Computed values

r2SCANh run on CdAlPS in No. 24 finished: theoretical bandgap energy = 2.73 eV